DFT results

NiAs-type PtSn in P63/mmc / r2SCAN meta-GGA / electronic density of states near the Fermi level (within about 0.4 eV): 0.354 states/eV per atom
AlIr2Si2 in P-3m1, trigonal, Cu dopant on an Ir site, 25% Cu / DFT (PBEsol) / electronic density of states near the Fermi level (within about 0.4 eV): 0.292 states/eV per atom
SnV2GeH2 in Pmm2, orthorhombic / AM05 / electronic density of states near the Fermi level (within about 0.4 eV): 0.619 states/eV per atom / ΔE_mix vs. P-6m2 VSnH and P-6m2 VGeH: 33.86 meV/atom
In2Ga2P3Bi in Cm, Sn substituting for In (next to 4 P), 25% Sn / revPBE / electronic density of states near the Fermi level (within about 0.4 eV): 0.195 states/eV per atom
Ru2GeSi in P4/mmm, tetragonal, Al dopant on a Ge site, 1 in 8 / DFT (PBEsol) / electronic density of states near the Fermi level (within about 0.4 eV): 0.191 states/eV per atom
1T-TaSe2, P dopant on a Se site, under -2.25% of biaxial strain in the (0001) plane, 12.5% P / rev-vdW-DF2 / electronic density of states near the Fermi level (within about 0.4 eV): 0.448 states/eV per atom
NiCuZn2 in Pmmm, Pd substituting for Ni, under -2.4% of biaxial strain in the (010) plane ({001} on the underlying tetragonal axes), 1 in 8 / DFT (PBEsol) / electronic density of states near the Fermi level (within about 0.4 eV): 0.376 states/eV per atom
Cu3Ca2O5 in Immm, orthorhombic / RPBE (remark: doubtful) / electronic density of states near the Fermi level (within about 0.4 eV): 0.464 states/eV per atom